DFT results

r2SCAN + T-matrix and Boltzmann transport gives iron at an interstitial site (Feᵢ) in 4H-SiC (space group #186) (4H phase, 1 × 10^20 cm^-3 of defects with charge +2, ignoring scattering by free carriers, mean over crystal directions) (remark: this method missed its lab check on dopants that give free carriers; the defect's scattering is probably a little low) a LTC at room temperature with the defect modelled as massless and altering only the interatomic force constants of 328 W m-1 K-1.